Computed values

DFT (PBEsol) gives Ti6MoFe (I4/mmm) (+2.25% uniaxial strain along [001], other dimensions held) a density of states within about 0.2 eV of the Fermi level of 1.390 states/eV per atom, an energy relative to the unstrained cell of 3.213 meV/atom and a uniaxial stress, positive in tension of 4.061 GPa.